Within GGA-PBEsol, Al substituting for W at the coincidence interface of tetragonal WSi2(110) with Si-terminated 3C-SiC(111) (one solute atom per 0.71 nm², matched at 4:9 surface cells, rotated by 0.2°, SiC strained by -1.7% and -2.5%) (remark: not checked against measurements; an idealized interface, with no sites tried inside the SiC) is found to have an energy change on moving the solute from a substitutional site in bulk WSi<sub>2</sub> to the most stable segregation site of -1.84 eV.

Within r²SCAN, substitutional P on Si sites at the (114)[1-10] symmetric tilt grain boundary of C11b-WSi<sub>2</sub> (Si substitutional site, 1.9 Å off the boundary plane, 1 solute/0.82 nm²) (remark: not checked against measurements) is found to have a segregation energy relative to a substitutional site in bulk WSi<sub>2</sub> (negative = favorable segregation) of -0.49 eV.